Calculated properties

β-Si3N4(10-10) with 4.5 NH2 and 4.5 NH per nm², etch step (*N)3Si(NH2) + HF(g) + NH3(g) → (*N)2SiF(NH2) + *NH + NH3(g) (HF breaking the Si-N back bond, with NH3 as the proton's relay), 1.32 nm² cell / RPBE//r2SCAN+rVV10 (remark: not checked against measurements) / ΔE_ads of the co-adsorbed reactant pair (negative if favorable) -0.71 eV / reaction energy from separated reactants to separated products -0.17 eV / energy of reaction for the most favourable site examined, with reactants and products at infinite separation -0.45 eV